## MgZnPtO4 (space group Imma, #74)
HSE06 results
calculated min. direct gap: 2.70 eV

## Nb2FeB2 (space group P4/mbm, #127)
r2SCAN results
cell volume per atom: 11.4 Å³/atom

## Nb5W3 (space group P4/mmm, #123)
r2SCAN, from the optical spectrum results
ωp,intra: 7.21 eV

## Gd4Au2O9 (space group Pbcn), compare: elements
PBEsol results
band gap calculated with the PBEsol functional: 2.09 eV

## SrZrSe3 (space group Pnma, #62), (100) slab
r2SCAN results
specific surface energy: 0.44 J m-2

## Cd2ZnTe2Se (space group Cmc2_1, #36)
HSE06 results
calculated min. direct gap: 1.69 eV
calculated electronic band gap Eg with SOC included: 1.47 eV

## Na3Co2SbO6 (space group C2/m, #12)
r2SCAN+U+rVV10 results
ΔHf: -1.72 eV atom⁻¹

## Ag2In2SeS3 (space group C2)
derived from AMSET without the carriers' screening of phonons (r2SCAN's bands fitted to HSE06's, with spin-orbit coupling), and from the phonons' Boltzmann equation (r2SCAN+rVV10) results
figure of merit zT at 600 K and optimal electron doping, with κl scaled from its 300 K value: 0.65